Calculated properties

* Y6Si2C (P21/c): DFT (r2SCAN) elastic constant (C46) 0.3 GPa
* Pt12AuIn3 (No. 123): DFT (r2SCAN) unscreened plasma energy of free electrons 4.25 eV, least unscreened plasma energy over polarisations 3.58 eV, lowest plasmon 23.23 eV, plasmonic quality −ε1/ε2 at 633 nm 0.35, sunlight absorbed by an opaque piece 33 %, daylight through a 10 nm film 19 %